Calculated properties

## the reaction NiCp(NO)* → Ni(NO)* + (Cp)* on Ni/Si-terminated NiSi(111) precovered with 2.6 Si per nm², 1.16 nm² cell
harmonic transition-state theory on RPBE//rev-vdW-DF2 results
remark: an adsorbed state may be short-lived; the path may rise further; only an estimate, as no saddle converged; may be too fast, as any rise to the separated fragments isn't counted
log10 of the forward rate constant in s⁻¹ (200 °C): 3.1
log10 of the forward rate constant in s⁻¹ (300 °C): 4.9
log10 of the forward rate constant in s⁻¹ (400 °C): 6.2

## aqueous conversion of [Bi(SO4)(OH)(H2O)5] (distorted pentagonal bipyramidal, singlet, ligand bound by 1 sulfuryl O) to [Bi(SO4)(OH)(H2O)4] (pentagonal bipyramidal, singlet, ligand bound by 2 sulfuryl O), balanced by liquid water; ligand, in any protonation state: sulfate
ωB97M-V/SMD//B3LYP-D4 with no outer waters results
remark: not checked against measurements
standard Gibbs energy change at 25 °C: -10.0 kJ/mol